Computed values

ScZr<sub>3</sub>N<sub>4</sub>(01-15) slab in #166 | r2SCAN | surface formation energy 2.0 J m⁻²
Ni34Ti3O40 in I4/mmm | r²SCAN+U | D<sub>calc</sub> 6.29 g cm⁻³ | signed distance to the hull of all other phases (positive above) 33 meV atom⁻¹
Sc4Ga4O11 in P1 | r2SCAN | a-axis lattice thermal conductivity at 300 K (r2SCAN, phonon BTE) 2.82 W/m·K | phonon thermal conductivity along b at 300 K from r²SCAN Boltzmann transport calculations 2.99 W/m·K | lattice thermal conductivity along the c axis at 300 K (BTE, r2SCAN) 2.72 W/m·K | cutoff MFP giving half of the total lattice thermal conductivity at 300 K by the BTE with the r2SCAN meta-GGA 17.3 nm | κ<sub>L</sub> (avg., isotopically pure, 300 K, r2SCAN-BTE) 2.85 W/m·K | four-phonon contribution to the total scattering rate of heat-carrying phonons at 300 K (BTE, r2SCAN) 10.5 %
AgCdInSe3 in I-42d, (001) surface | r²SCAN+rVV10 | surface formation energy 0.5 J m⁻²
Ca<sub>3</sub>Ga<sub>3</sub>N<sub>5</sub> in #2 | HSE06 | computed bandgap 2.9 eV
La<sub>4</sub>ZrN<sub>5</sub> in #12 | r2SCAN | rigidity modulus 78 GPa | Young's modulus (Y) 195 GPa
Ti<sub>2</sub>NbPd in #225 | r²SCAN+rVV10 | atomic volume 16 Å³ per atom
MgBeSi<sub>2</sub>P<sub>4</sub> in #82 | strained cells' stresses (r²SCAN) | longitudinal modulus C<sub>L</sub> as entered in AMSET 157 GPa
NaLiMgGe(110) slab in #216 | r²SCAN+rVV10 | electron work function 2.9 eV
Ba2InTaO6 in Fm-3m | HSE06 | formation energy per atom -2.8 eV per atom
ordered BeGe<sub>0.5</sub>Si<sub>0.5</sub>N<sub>2</sub> in #82 | HSE06 | HSE06 BTE lattice thermal conductivity κ<sub>L</sub> in the best-conducting direction at 300 K 112.39 W/m·K
NdGa3(BO3)4 in R32 | Boltzmann equation in the hybrid HSE06 | proportion of lattice thermal conductivity due to interband phonon tunnelling at 300 K (Boltzmann transport, HSE06) 10.63 % | ratio of largest to smallest principal lattice thermal conductivity at 300 K from the phonon Boltzmann equation at the HSE06 level 1.25 | HSE06 Boltzmann-transport lattice thermal conductivity κ<sub>l</sub> along the poorest-conducting direction at 300 K 4.42 W/m·K | mean frequency-normalised phonon linewidth at 300 K from HSE06 Boltzmann transport 1.82 % | orientation-averaged phonon thermal conductivity at 300 K calculated with the HSE06 hybrid functional 4.8 W/m·K